Zr$_5$In [P$\bar{6}$2m, No. 189] by r2SCAN meta-GGA → reflectivity for light of wavelength 450 nm 55 %, reflectivity for light of wavelength 550 nm 59 %, reflectivity for light of wavelength 633 nm 62 %, reflectivity for light of wavelength 650 nm 62 %
La$_4$NiGe$_2$ [P2$_1$/m, No. 11] by r2SCAN meta-GGA → La 5d PDOS at E$_F$ (states/eV/La atom) 0.56, La 4f PDOS at E$_F$ (states/eV/La atom) 0.053, Ni 3d PDOS at E$_F$ (states/eV/Ni atom) 0.19, Ge 4s PDOS at E$_F$ (states/eV/Ge atom) 0.012, Ge 4p PDOS at E$_F$ (states/eV/Ge atom) 0.11
Cr$_2$Se$_3$ [P$\bar{3}$1c, No. 163] by r2SCAN meta-GGA → mean Bader effective charge Q$_B$ of Cr 1.25 e, mean Bader effective charge Q$_B$ of Se -0.84 e
Zn$_2$VIO$_7$ [Pc, No. 7] by HSE06 hybrid DFT → calculated direct band gap 4.24 eV, calculated band gap in the presence of spin-orbit coupling 4.23 eV, calculated minimum vertical band gap in the presence of SOC 4.23 eV
Cs2PbFeBr6 [Immm] by r²SCAN+U+rVV10 → m*$_{DOS}$ (electrons) 1.9 mₑ, effective DOS N$_c$ (T = 300 K) 6.8e+19 per cm³, spacing of the two lowest conduction bands in the spin channel of the CBM 0.13 eV, hole effective mass m$_p$* 1.4 mₑ, effective hole mass for density of states calculations 2.0 mₑ, effective density of states for holes at T = 300 K 7.3e+19 per cm³
tetragonal Rb$_2$TeI$_6$ [P4/mnc, No. 128] by r²SCAN shifted to the HSE06 gap + spin-orbit coupling → zero-frequency electronic refractive index 2.55, ε$_∞$ 6.52, n(589 nm) 3.62, double refraction at long wavelengths 0.073, optical birefringence at 589 nm 0.313, direct-transition absorption onset at α = 1 × 10⁴ cm⁻¹ 2.03 eV
ZrAgAu [Imm2, No. 44] by r2SCAN meta-GGA → Zr 4d PDOS at E$_F$ (states/eV/Zr atom) 1.11, Ag 4d PDOS at E$_F$ (states/eV/Ag atom) 0.048, Au 5d PDOS at E$_F$ (states/eV/Au atom) 0.075
CH$_4$N$_2$S [Pmc2$_1$, No. 26] by r²SCAN+rVV10 → C 2p orbital occupancy per atom 1.9, centroid of the occupied C 2p PDOS (E$_{VBM}$ = 0) -6.28 eV, H 1s orbital occupancy per atom 0.5, centroid of the occupied H 1s PDOS (E$_{VBM}$ = 0) -8.30 eV, N 2p orbital occupancy per atom 4.0, centroid of the occupied N 2p PDOS (E$_{VBM}$ = 0) -6.07 eV
Mg$_2$AuZn [P4/mmm, No. 123] by r2SCAN meta-GGA → E$_f$ -0.4 eV/atom
Ba$_3$CaAl$_8$ [R3m, No. 160] by r2SCAN meta-GGA (remark: metallic, and in good metals electrons carry most of the heat) → B/G 1.41, longitudinal elastic wave velocity (v$_l$) 4.92 km/s, shear wave velocity 2.97 km/s, average elastic wave velocity v$_m$ 3.29 km/s, Debye temp. 337 K, minimum lattice thermal conductivity 0.72 W m⁻¹ K⁻¹
Ti5Ni4P4 [I4/m] by r2SCAN meta-GGA (remark: metallic, and in good metals electrons carry most of the heat) → B/G 1.77, longitudinal elastic wave velocity (v$_l$) 7.56 km/s, shear wave velocity 4.29 km/s, average elastic wave velocity v$_m$ 4.77 km/s, Debye temp. 609 K, minimum lattice thermal conductivity 1.6 W m⁻¹ K⁻¹
KCuAm$_2$S$_4$ [Cmcm, No. 63] by r2SCAN meta-GGA → net spin moment 1.5 μB/atom